We ran r2SCAN + spin-orbit coupling on the actinium mercury osmium oxide Ac2HgOsO8 [C2/m] and found that its magnitude of the valence-band spin splitting is 0.00 meV, its valence-band spin-splitting coefficient α is 0.00 eV Å, its spin-orbit-induced spin splitting in the conduction band is 0.00 meV and its coefficient α of the linear-in-k spin splitting in the conduction band is 0.00 eV Å.